r2SCAN+rVV10 run on Rb3Np3ZrS8 (R-3m) finished: magnitude of e²qQ/h at the Zr site = 3.94 MHz, Zr NQR frequency ν_NQR (highest line) = 1.18 MHz
r2SCAN meta-GGA run on CsNdO2 (P63/mmc) finished: magnitude of e²qQ/h at the O site = 0.297 MHz, O NQR frequency ν_NQR (highest line) = 0.089 MHz
r2SCAN meta-GGA run on VAs (vanadium arsenide) (Cmcm) finished: magnitude of e²qQ/h at the As site = 10.1 MHz, As NQR frequency ν_NQR (highest line) = 5.05 MHz
r2SCAN+rVV10 run on InSb2Se4Br (C2/m) finished: magnitude of e²qQ/h at the Br site = 113 MHz, Br NQR frequency ν_NQR (highest line) = 57.1 MHz
r2SCAN meta-GGA run on Co2Ni5Pd2 (C2/m) finished: magnitude of e²qQ/h at the Pd site = 15.1 MHz, Pd NQR frequency ν_NQR (highest line) = 4.28 MHz
r2SCAN meta-GGA run on CaLaRhCu (Amm2) finished: magnitude of e²qQ/h at the La site = 16.4 MHz, La NQR frequency ν_NQR (highest line) = 3.50 MHz, EFG Vzz (Rh) = -10.2 ×10²¹ V/m², (Vxx − Vyy)/Vzz at the Rh site = 0.06, EFG Vzz (Cu) = 4.55 ×10²¹ V/m², (Vxx − Vyy)/Vzz at the Cu site = 0.99
r2SCAN meta-GGA run on V2GaC (P6_3/mmc) finished: magnitude of e²qQ/h at the Ga site = 53.1 MHz, Ga NQR frequency ν_NQR (highest line) = 26.6 MHz, EFG Vzz (C) = 0.12 ×10²¹ V/m², (Vxx − Vyy)/Vzz at the C site = 0.00
r2SCAN meta-GGA run on Ni5InAs (P4/mmm) finished: magnitude of e²qQ/h at the As site = 28.2 MHz, As NQR frequency ν_NQR (highest line) = 14.1 MHz
r2SCAN meta-GGA run on MAX-phase Zr2GaC finished: magnitude of e²qQ/h at the Ga site = 71.8 MHz, Ga NQR frequency ν_NQR (highest line) = 35.9 MHz, EFG Vzz (C) = 0.20 ×10²¹ V/m², (Vxx − Vyy)/Vzz at the C site = 0.00
r2SCAN meta-GGA run on TiAl (titanium aluminide) (Cmcm) finished: magnitude of e²qQ/h at the Al site = 7.35 MHz, Al NQR frequency ν_NQR (highest line) = 2.20 MHz
r2SCAN+U run on CuNiAlF6 (P-31c) finished: magnitude of e²qQ/h at the Ni site = 2.05 MHz, Ni NQR frequency ν_NQR (highest line) = 1.03 MHz, EFG Vzz (Al) = 0.39 ×10²¹ V/m², (Vxx − Vyy)/Vzz at the Al site = 0.00, magnitude of e²qQ/h at the Al site = 1.37 MHz, Al NQR frequency ν_NQR (highest line) = 0.412 MHz
r2SCAN meta-GGA run on CuPdSbSe3 (P2_12_12_1) finished: magnitude of e²qQ/h at the Sb site = 264 MHz, Sb NQR frequency ν_NQR (highest line) = 77.2 MHz
r2SCAN meta-GGA run on LiCaHg (Cmcm) finished: magnitude of e²qQ/h at the Ca site = 0.888 MHz, Ca NQR frequency ν_NQR (highest line) = 0.189 MHz
r2SCAN meta-GGA run on Y2Rh2Sb (Immm) finished: magnitude of e²qQ/h at the Sb site = 118 MHz, Sb NQR frequency ν_NQR (highest line) = 35.4 MHz
r2SCAN+rVV10 run on YSnOSe2 (P4/nmm) finished: magnitude of e²qQ/h at the O site = 0.854 MHz, O NQR frequency ν_NQR (highest line) = 0.256 MHz
r2SCAN meta-GGA run on KLi6RuO6 (R-3m) finished: magnitude of e²qQ/h at the Li site = 0.198 MHz, Li NQR frequency ν_NQR (highest line) = 0.102 MHz, EFG Vzz (Ru) = 1.53 ×10²¹ V/m², (Vxx − Vyy)/Vzz at the Ru site = 0.00, magnitude of e²qQ/h at the Ru site = 17.0 MHz, Ru NQR frequency ν_NQR (highest line) = 5.10 MHz